monoclinic PdAu in P2/m was studied in r2SCAN meta-GGA, where its Pd–Au nearest-neighbor distance equals 2.81 angstrom.
hexagonal ScZrSnC in P6₃mc was studied in r2SCAN meta-GGA, where its Zr–C nearest-neighbor distance equals 2.30 angstrom, its Sc–C nearest-neighbor distance equals 2.31 angstrom and its Zr–Sn nearest-neighbor distance equals 3.11 angstrom.
Pr2Pd2O7 in Fd-3m was studied in r2SCAN meta-GGA, where its Pd–O nearest-neighbor distance equals 2.03 angstrom and its Pr–O nearest-neighbor distance equals 2.26 angstrom.
Within r2SCAN meta-GGA, rhombohedral Ba₂MnNbS₆ in R3̄m is found to have a Mn–S nearest-neighbor distance of 2.40 angstrom, a Nb–S nearest-neighbor distance of 2.43 angstrom and a Ba–S nearest-neighbor distance of 3.40 angstrom.